First-principles data

Formula; Space group; System; Functional; Remark; Conduction band minimum below the vacuum level [eV]
LaNiBi(110) surface; F-43m; 4.7 Å thin film; DFT-PBEsol; -; 2.7
BeCd2O3(110) surface; Cmc2_1; 5.0 Å thin film; r2SCAN+D3(BJ)-ATM; -; 4.1
Sn3As2S6(10-11) surface; P-3; 4.4 Å thin film; DFT-r2SCAN; -; 4.0
LiInSi2O6 clinopyroxene(001) surface; -; 5.1 Å thin film; r2SCAN+D4; -; 4.4
KSnF3(10-11) surface; R-3; 21.4 Å thin film; DFT-HSE06; -; 1.0
Ca2ZrSnS6; P21/c; (010) surface, 14.0 Å film; DFT-r2SCAN; -; 5.2
LiLuTe2(11-20) surface; P-3m1; 4.2 Å thin film; DFT (LDA); -; 4.2
La2OS2; Cmc21; (010) surface, 22.9 Å film; MVS; -; 2.6
ordered ZrSe1.5Te0.5; Cc; sheet, N = 2 layers; HISS+SOC; -; 5.0
CsTl2NbTe4(001) surface; I-42m; 9.0 Å thin film; DFT-PBEsol; -; 3.6
SbSeCl; -; sheet; mBEEF; -; 4.9
GaAlSSe2; Cc; (010) surface, 5.7 Å film; HSE12s+SOC; -; 3.9
SrCaZnAs2(010) surface; Cmc2_1; 8.2 Å thin film; r2SCAN+D4; -; 1.8
LuCoH3; Cmcm; (100) surface, 7.1 Å film; DFT-PBEsol; -; 3.2
CaMgP2Se6; R3; sheet, 4 layers; vdW-DF-cx; -; 3.8
Li2RaSnSe4(100) surface; I-42m; 3.6 Å thin film; TASK; -; 2.9
ZrMoO4(110) surface; I4_1/amd; 7.0 Å thin film; TM; -; 2.9
ordered Cd0.75Hg0.25O(010) surface; Pmn2_1; 12.7 Å thin film; GAM; -; 5.4
Ca2Pd(10-10) surface; P-62m; 6.8 Å thin film; HSE03+SOC; doubtful: this k-mesh is coarse for a metal; 2.8
Fr2Te3(110) surface; Cmc2_1; 6.9 Å thin film; DFT-HSE06; -; 2.4
Pb2CdS3(001) surface; Cmcm; 8.7 Å thin film; DFT-PBEsol; -; 3.7
La2FeSnO6(11-20) surface; R-3; 11.6 Å thin film; DFT-HSE06; "not the ground state; doubtful"; 3.1
SrB2C2(100) surface; P4/mbm; 10.8 Å thin film; DFT-r2SCAN; -; 3.7
LaAuO(11-20) surface; R-3m; 8.1 Å thin film; SCAN+rVV10; -; 2.8
LuHOSe; P21/m; (010) surface, 7.8 Å film; DFT-PBEsol; -; 2.4
Ag2ClBr; I-42d; (110) surface, 10.6 Å film; DFT-PBEsol; -; 5.0
VPtSe4; -; phosphorus substituting for selenium (site 3 of 4) in a sheet, with 12.5% phosphorus; DFT-r2SCAN; -; 4.9
Mg3BN3(110) surface; P4/mmm; 4.4 Å thin film; DFT-HSE06; -; 2.7
BiIn3S6(010) surface; P2_1/m; 3.9 Å thin film; DFT (LDA); -; 4.4
Mg2AgGaSe4(100) surface; I-42m; 11.9 Å thin film; HISS; -; 4.5
ordered AgAlS0.5Se1.5(100) surface; C2; 16.3 Å thin film; DFT-r2SCAN; -; 4.5
CdCo2F6(10-11) surface; P-31m; 13.2 Å thin film; DFT-r2SCAN; -; 4.1